Calculated properties

| Compound | System | Functional | Remark | Result |
|---|---|---|---|---|
| β-Si3N4(0001) with 6.0 NH2 and 6.0 NH per nm² | W atom (in Cl4W; bonded to 4 Cl, and to N of the surface) of the adsorbed product of the step N-H* + WCl5 → N-WCl4* + HCl, coverage 0.67 per nm² | r²SCAN+rVV10 | the product may have lower forms | smallest bonded W–Cl distance 2.34 Å; maximum W–Cl bond length 2.37 Å; bond length between adsorbate W and surface N 1.74 Å; height above the topmost non-hydrogen atom of the adsorbate-free surface 1.7 Å |
| reaction RuO(cymene)* → RuO* + cymene* on Ru(10-15) | cymene: p-cymene | harmonic transition-state theory on rev-vdW-DF2 | this method missed its lab check on barriers; the path may not begin at the reactant's pose | log10(k_rev/s⁻¹) at 300 °C, per site at unit coverages 8.1 |
| clean (100) facet of TiN | ordered monolayer of the sulfonic acid C12H26O3S (R-SO3H → RSO3* + ½ H2, R = dodecyl), coverage 4.48 molecules nm⁻², 2 per surface cell | rev-vdW-DF2 | this kind of calculation missed its lab check; such tilts were far too large | avg. tail tilt vs. surface normal 40 degrees |
| rutile TiO2 with 1 In for Ti and 1 interstitial Li in 8 formula units | lowest arrangement found, stress-free, space group P1, the ideal rutile cell's axes a ≤ b | r²SCAN+rVV10 | not checked against measurements; functionals disagree on how polar it is; the cell is polar, so this may be a frozen ferroelectric's response; undoped rutile TiO2 comes out much too soft; includes local shifts around the defects | P_ion (formal charges) 7.0 μC cm⁻² |